Computed values

With r2SCAN meta-GGA, we obtain for Mg2In3Ga4 (space group P-1) a unscreened plasma energy of free electrons of 6.19 eV, a least unscreened plasma energy over polarisations of 5.03 eV, a lowest plasmon of 12.34 eV, a plasmonic quality −ε1/ε2 at 633 nm of 1.0, a sunlight absorbed by an opaque piece of 18 % and a daylight through a 10 nm film of 11 %.
With r2SCAN meta-GGA, we obtain for Mg₆Pd₂Au (space group P4₂/mnm) a unscreened plasma energy of free electrons of 5.34 eV, a least unscreened plasma energy over polarisations of 5.09 eV, a lowest plasmon of 9.40 eV, a plasmonic quality −ε1/ε2 at 633 nm of 1.4, a sunlight absorbed by an opaque piece of 21 % and a daylight through a 10 nm film of 33 %.
With r2SCAN meta-GGA, we obtain for PdAg₈ (space group I4/mmm) a unscreened plasma energy of free electrons of 7.07 eV, a least unscreened plasma energy over polarisations of 6.62 eV, a plasmonic quality −ε1/ε2 at 633 nm of 2.5, a sunlight absorbed by an opaque piece of 17 %, a daylight through a 10 nm film of 48 % and a width of hyperbolic range of 0.00 eV.
Calculations on CaLaPd₂In₄ (space group Amm2) with r2SCAN meta-GGA yield a unscreened plasma energy of free electrons of 3.60 eV, a least unscreened plasma energy over polarisations of 3.49 eV, a lowest plasmon of 11.89 eV, a plasmonic quality −ε1/ε2 at 633 nm of 0.01, a sunlight absorbed by an opaque piece of 41 % and a daylight through a 10 nm film of 23 %.